Ru(dmpd)2* → Ru(CH3C(CH2)CHC(CH2)CH2)(dmpd)* + H* step on a ruthenium(10-15) surface precovered with 5.9 CO per nm², 1.69 nm² cell, dmpd: 2,4-dimethylpentadienyl by rev-vdW-DF2 (remark: this method missed its lab check on clean surfaces' barriers) → barrier height from the adsorbed reactant to the transition state 0.34 eV
silicon carbide (space group #186), Nb replacing Si at the C-core Frank partial of vacancy type, 4H polytype, b = 1/4[0001], line direction ⟨11-20⟩, fault plane (0001), lowest-energy core found, one defect every 12.3 Å along the line by r²SCAN (remark: this method missed its lab check in Si) → binding energy to the dislocation (positive = attractive) at a Fermi level 0.57 eV above the VBM 2.15 eV, binding energy to the dislocation (positive = attractive) at a Fermi level 1.74 eV above the VBM 2.62 eV
adsorbate-free MgO(100), one impact of a neutral 25 eV Ar atom, along the surface normal, projectile path 1.09 Å from O and 1.11 Å from Mg, each at the top of the surface, 0 K slab, depths from the highest atom of the host, negative above it by r2SCAN molecular dynamics (remark: one trajectory, not a mean) → projectile d_NN (t = 38.1 fs) 2.05 Å, projectile d_NN (t = 79 fs) 2.41 Å, projectile d_NN (t = 129.9 fs) 2.24 Å, projectile d_NN (t = 154.5 fs) 2.84 Å, projectile d_NN (t = 165.7 fs) 3.33 Å, projectile d_NN (t = 188.1 fs) 4.41 Å
silicon on the gallium site near the interface of a-Al2O3 on a-InGaZnO4, 0.3 Å into the amorphous InGaZnO4 from interface 2, at a site bonded to 5 O, Fermi level at the VBM of amorphous InGaZnO4, against Si and α-Ga by HISS (remark: one site in one model; not converged with the cell's size; a hybrid's energy for a metal is a doubtful reference; not checked against measurements) → formation energy for a defect charge of +2 -6.80 eV
tetragonal BTO, substitutional Bi impurity at the Ti site (BiTi) by r2SCAN with HSE06 band edges (remark: the perfect host is probably unstable at 0 K; this method missed its lab check on levels) → zero-phonon line energy E_ZPL for capture of a hole by the defect with charge -1 1.69 eV, relaxation energy for hole capture in charge state -1 0.74 eV, average phonon energy for hole capture in charge state -1 87 meV, Huang–Rhys factor (lower bound) for hole capture in the -1 charge state 8.5, ΔE_b (classical, nonradiative hole capture, q = -1) 0.31 eV, photoluminescence linewidth at 300 K for recombination of a valence-band hole with the defect in charge state -1 0.62 eV
fluorinated rutile SnO2(110) (9.3 F/nm²), ligand transfer F* + SiHCl(CH3)2 → Cl* + SiHF(CH3)2, which hands Cl to a top Sn atom (originally bonded to 5 O and 1 F), 1.29 nm² supercell by r2SCAN+rVV10 (remark: sensitive to the slab's thickness) → Bader charge of the reacting Sn atom at the transition state 2.57 e, Bader charge of the reacting F atom at the transition state -0.83 e, Bader charge of the reacting Si atom at the transition state 2.93 e, Bader charge of the reacting Cl atom at the transition state -0.61 e
In-Ga-Zn oxide (amorphous, 2:1:2 metal atomic ratio), In atom (bonded to 4 O and 1 H; to 5 O without the defect; 1.77 Å from the defect) at interstitial H (charge -1; as H on metal; nearest metals Ga at 1.7 Å, In at 1.8 Å, Zn at 3.0 Å, In at 3.0 Å and Zn at 3.1 Å) by r²SCAN (remark: such values missed their lab check, which had only other elements; a learned potential made the glass; usually not the lowest form at this charge; includes a lasting rearrangement of the glass) → ¹¹⁵In nuclear quadrupole coupling constant (C_Q) 309 MHz, EFG asymmetry parameter η 0.76
Ta2AlC (space group #194), substitutional Li impurity at the Ta site (LiTa) by optB86b-vdW on r2SCAN geometries (remark: not checked against measurements) → heat of solution of lithium (references: bulk Li and bulk Ta) 1.49 eV
amorphous In-Ga-Zn oxide (In:Ga:Zn = 2:3:1), In atom (with a share of the trapped electrons; neighbours O at 2.10, 2.13 and 2.16 Å; nearest metal Ga at 2.65 Å; 1.34 Å from the defect) at an O vacancy (charge 0; the missing O was bonded to 1 In and 2 Ga; nearest metals In at 1.3 Å, Ga at 1.8 Å, Ga at 2.4 Å, In at 3.3 Å and Zn at 3.5 Å) by HSE06 ΔSCF on r2SCAN geometries (remark: not checked against measurements; a learned potential made the glass) → In 3d chemical shift in binding energy, referenced to the average of all In sites in the defect-free film -0.07 eV
a-In-Zn-O (cation ratio In:Zn = 1:3), O atom (bonded to 4 Zn; 3.35 Å from the defect) at interstitial H (charge +1; as a hydroxyl; nearest metals Zn at 2.4 Å, Zn at 2.5 Å, In at 2.6 Å, In at 2.9 Å and Zn at 2.9 Å) by r²SCAN (remark: not checked against measurements; a learned potential made the glass; includes a lasting rearrangement of the glass; without the cell's charged background, about 0.2 eV higher per unit of positive charge; with the core hole its sign may differ) → ΔE_B(O 1s, initial state) with respect to the pristine-film O average -0.17 eV, initial-state chemical shift of the O 1s XPS binding energy from the same atom's defect-free value -0.04 eV
nickel monoaluminide (space group #221), random substitution of aluminum by argon, 12% of Al sites, equivalent to 6.1 per 100 total lattice sites by PBEsol (remark: the lattice partly rebuilt itself on relaxing; a cell changed shape, which a film might not allow) → N(E_F) 0.45 states/(eV atom)
aqueous-phase Ge–Ge cleavage reaction of Ge(GeH3)(OH)2-GeH3 (a cluster model for Ge) with HF, no extra explicit H2O, [etchant] = 1 M, direct route, no adduct by ωB97M-V/SMD//B3LYP-D4 (remark: this method missed its lab check; the change with temperature is unreliable; ωB97M-V's barriers for Ge and SiGe are far above those from measured etch rates) → Gibbs free energy barrier at 80 °C (largest rise from the reactants or any preceding minimum) 182.0 kJ mol⁻¹, log10 of the Eyring rate constant per bond (s⁻¹) at 80 °C and 1 M etchant -14.1
Si0.5Ge0.5 (100) (2×1) dimer-reconstructed surface, one H per dimer atom, with 0.8 extra O/nm², recoil ejection of SiHO from the surface, kick along the outward normal to the group SiHO as a whole with ligands that it shared with its neighbours, which has 1 Si-Si, 1 Si-Ge and 1 O-Si bonds to the surface and whose Si lies 1.38 Å below the highest atom, 1.22 nm² cell at 0 K by r²SCAN (remark: not checked against measurements) → ΔE for removal of neutral SiHO to infinity (all atoms frozen) 7.35 eV
the gas-phase protolysis MoI4 + HN(CH3)2 → Mo(N(CH3)2)I3 + HI by transition-state theory with Eckart tunneling on PBE0-D3(BJ)//ωB97X-D3(BJ) (remark: the same calculation in ωB97M-V missed its lab check on rates) → base-10 logarithm of the limiting high-pressure rate constant k_∞ in cm³ molecule⁻¹ s⁻¹ at 100 °C -16.9, base-10 logarithm of the limiting high-pressure rate constant k_∞ in cm³ molecule⁻¹ s⁻¹ at 200 °C -16.2, base-10 logarithm of the limiting high-pressure rate constant k_∞ in cm³ molecule⁻¹ s⁻¹ at 300 °C -15.7, base-10 logarithm of the limiting high-pressure rate constant k_∞ in cm³ molecule⁻¹ s⁻¹ at 400 °C -15.4
reactant complex of the gas-phase oxidative addition Ru(cod)(CO)2 + CH3CH2I → Ru(C2H5)(cod)I(CO)2, singlet; cod: 1,5-cyclooctadiene by ωB97M-V//ωB97X-D3(BJ) (remark: not checked against measurements) → H(298 K) − ΣH(free reactants, 298 K) -70.6 kJ mol⁻¹
IGZO (space group #10), substitutional W impurity at the In site neighboring a Zn antisite on the Ga site (WIn–ZnGa), Ga and Zn ordered in rows, charge 0, spin 1, on the In site with 6 O at a mean 2.19 Å, about Cs symmetry, nucleus: W with 6 O at 2.02 to 2.14 Å, part of the defect and with the most spin by DD-PBE0 on HSE06 geometries (remark: sensitive to the k-mesh) → N↑ − N↓ in the atom's Voronoi cell 1.525 electrons
α-cristobalite SiO2(101) with 4.9 NH2 per nm², Cl atom (in AlCl2; bonded to Al; one of 2 alike) of the adsorbed product of the step N-H* + AlCl3 → N-AlCl2* + HCl, coverage 0.61 per nm² by r2SCAN on r2SCAN+rVV10 geometries (remark: one of several forms of this termination; the surface is metastable, as it has a lower form; the product may have lower forms) → atoms-in-molecules (AIM) charge on Cl in the ground state -0.82 e, final-state partial charge on Cl from Bader analysis, including the charge of the core hole 0.02 e, increase in the adsorbate's Bader electron population with the core hole (an overestimate of the charge transfer) 0.13
gas-phase ligand exchange SiH3N(CH3)2 + CH3SH → SiH2(N(CH3)2)(SCH3) + H2 by r2SCAN-D4//ωB97X-D3(BJ) → Δ_rH(298 K) -63.8 kJ mol⁻¹
pristine Mo(110) slab, band of the C-H stretch of CH bonded to two C and two Mo (4 modes per cell) at the reacting site before the step C5H5* → C5H4* + H* (earlier: Cp is adsorbed alone), 1.1 nm² surface cell by r2SCAN+rVV10 → average length of the stretching bonds 1.087 Å, longitudinal interatomic force constant (Cartesian IFC) of the bond 31.8 eV/Å²
an extra Ni atom in silicon-rich hydrogenated amorphous silicon nitride (SiN:H) with 13% H, charge 0, mean over cells' lowest sites by r2SCAN+rVV10 on r2SCAN geometries (remark: not checked against measurements; the glass is a bond-switching model; the glass settled further in some cells) → E_sol (ref. bulk Ni) 0.75 eV, solution energy relative to a free Ni atom -4.09 eV
a free-standing (011) film of 8 cation layers cut from polar orthorhombic (Pca21) ZrO2, polar axis c, with 1 HCl taken up on each face per 38 Å² cell by r2SCAN on r2SCAN+rVV10 geometries (remark: not checked against measurements; includes the effect of the field from its faces' net charge; the bare film is only metastable; it may have no barrier to the lower form; only metastable) → total-energy change on adsorption per HCl added to the pristine slab (negative if stabilizing) -2.253 eV
w-ZnO:Mn with Mn at 25% of cation sites, no applied stress, one quasirandom Zn36Mn12O48 supercell, single-domain homogeneous reversal by way of the h-BN-type structure by r2SCAN+rVV10 (remark: an electronic state is unsure; a structure has almost no gap, so the k-mesh may be too coarse) → theoretical energy band gap (at the transition state) 0.00 eV
baddeleyite-type hafnia, substitutional Ba impurity at the Hf site neighboring a substitutional Ta impurity at the Hf site (BaHf–TaHf), charge 0, spin 1/2, about C1 symmetry, nucleus: Hf with 7 O at 2.03 to 2.23 Å, 2.16 Å from the atom with the most spin by DD-PBE0 on HSE06 geometries (remark: this charge is never the stable one) → N↑ − N↓ in the atom's Voronoi cell -0.007 electrons
YCoSi2 (space group #63), J ∥ [10-1] on (111), single crystal, Fuchs-Sondheimer-type diffuse surfaces with p = 0 by r2SCAN + a Boltzmann size-effect model (remark: not checked against measurements; its bulk resistivity comes from a calculation that missed its lab check) → resistivity at 295 K for a film thickness of 5 nm 28.2 μΩ cm, resistivity at 295 K for a film thickness of 10 nm 22.9 μΩ cm, resistivity at 295 K for a film thickness of 20 nm 20.3 μΩ cm